{"compound": "Bi1 Li4 Mg3", "space_group": "Im-3m", "method": "RPBE", "remark": "doubtful: the cell and its end members may not have kept one structure", "mixing energy relative to LiBi and LiMg in the P4/mmm structure [meV/atom]": -52.87}